Calculations on reacted H2O2 (split into HO2 (on Zn) and H (on O)) on hydroxyl-covered wurtzite-type ZnO(0001) bearing 5.6 bridge-bonded OH groups per square nanometer (adsorbate coverage of 0.92 per nm²) with r2SCAN on r2SCAN+rVV10 geometries (remark: the slab has an unscreened polarization field; other products may be lower) yield an adsorption-induced vacuum level shift ΔE_vac (relative to the surface without adsorbate) of 1.41 eV.